Simulation summary

When NbWFe2Co8 intermetallic (space group P-4m2) (superlattice with a 2 + 2 repeat) is calculated with PET-OMat-S (machine-learned potential), the formation energy per atom is 0.01 eV atom⁻¹.
When ordered Sc0.5In0.5N (space group Cmmm) (superlattice with a 1 + 1 repeat) is calculated with DFT (PBEsol), the strong-absorption edge at α = 10 × 10⁴ cm⁻¹ is 3.044 eV, the R(589 nm) is 23.96 %, the real refractive index (589 nm) is 2.917, the imaginary part of the refractive index at 589 nm is 0.035, the real refractive index (193 nm) is 1.855 and the imaginary part of the refractive index at 193 nm is 2.113.